First-principles data

Calculations on C9H11Cu2N15 (#2) with r2SCAN+rVV10 yield a volume of 10.4 Å^3/atom.
Calculations on MgCo2Al (#123) with r²SCAN yield a total magnetic moment per atom of 0.00 Bohr magnetons per atom.
Calculations on HfIrAl (#189) with r²SCAN yield a mean Bader charge on hafnium atoms of 1.72 e, a mean Bader charge on iridium atoms of -3.44 e and a mean Bader charge on aluminum atoms of 1.71 e.
With r²SCAN, we obtain for C8H4F3NO3 (#62) a band gap E_g neglecting spin-orbit coupling (r2SCAN) of 3.03 eV.
Calculations on NaCuHfSe3 (#62) with r²SCAN yield an effective mass of electrons of 0.76 m₀.
Calculations on Pd2InGa2 (#164) with r²SCAN yield an imaginary part of the interband dielectric function at 0.5 eV of 26, an imaginary part of the interband dielectric function at 0.75 eV of 15, an imaginary part of the interband dielectric function at 1 eV of 18, an imaginary part of the interband dielectric function at 1.25 eV of 15, an imaginary part of the interband dielectric function at 1.5 eV of 15 and an imaginary part of the interband dielectric function at 2 eV of 26.
With r²SCAN, we obtain for ZnGa5Sn (#123) a n(Zn 3d) per atom summed over filled states of 9.9, a zinc 3d band centre (filled states only, Fermi level at zero) of -7.83 eV, a n(Ga 4s) per atom summed over filled states of 1.3, a gallium 4s band centre (filled states only, Fermi level at zero) of -5.64 eV, a n(Ga 4p) per atom summed over filled states of 2.0 and a gallium 4p band centre (filled states only, Fermi level at zero) of -4.30 eV.
Calculations on Li3LuP2 (#164) with r²SCAN yield an energy separation between the two highest valence bands of 0.24 eV.
With r²SCAN, we obtain for Ca2NbN3 (#64) a n(Nb 4d) per atom summed over filled states of 3.1, an occupied Nb 4d band centre relative to the VBM of -3.09 eV, a n(N 2p) per atom summed over filled states of 4.4 and an occupied N 2p band centre relative to the VBM of -1.97 eV.
With r²SCAN, we obtain for Sc3OsAl3Si2 (P-62m) a ΔH_f of -0.79 eV per atom.
With r²SCAN, we obtain for BaNb2As2 (#139) a shortest Nb–As bond length of 2.66 Å and a shortest Ba–As bond length of 3.42 Å.
Calculations on Ba3Rh4Zn4 (#217) with r²SCAN yield a shortest Rh–Zn bond length of 2.52 Å and a shortest Ba–Zn bond length of 3.24 Å.